DFT results

Formula, System, Method, Remark, Adsorption-induced change in the spin magnetic moment of the ferromagnetic slab [μB per molecule]
unmodified cobalt (0001), "ordered monolayer of the phosphonic acid C8H19O3P (R-PO(OH)2 → RPO3* + H2, R = octyl), molecular coverage 4.76 nm⁻², 1 per periodic cell", optB88-vdW on rev-vdW-DF2 geometries, not checked against measurements; uncertain by about 0.2 μB, 0.6